Task: estimate the r²SCAN+U result for Ba2Co4O7Cl (P-1).
Answer: net magnetization 0.36 μ_B/atom

Q: What does r²SCAN+rVV10 give for monoclinic Ba$_3$Ge$_2$P$_4$ (C2/c)?
A: The average Bader volume of Ba is 28.6 Å³, the average Bader volume of Ge is 18.4 Å³ and the average Bader volume of P is 34.7 Å³.